| Crystal | System | Theory | Remark | Bonded O–Si distance [angstrom] | O–Al(ads) bond length [angstrom] |
|---|---|---|---|---|---|
| α-cristobalite SiO₂(101) surface with 4.9 single silanol groups per nm² | surface O atom (bonded to Si, and to Al of the adsorbate; 0.3 Å below the adsorbate-free surface's top heavy atom) beside the adsorbed product of the step O-AlMe2* + N2H4 → O-AlMe(NHNH2)* + CH4 (earlier: AlMe3 monomer binds at O-H and loses Me as CH4), 0.61 nm⁻² coverage | r2SCAN+rVV10 | the product may have lower forms | 1.59 | 1.73 |